DFT results

intermetallic TaGa3 (space group Imm2) by DFT-r2SCAN => colour CIELAB (L*) 78, colour CIELAB (a*) 1, colour CIELAB (b*) -3, colour CIELAB (C*) 3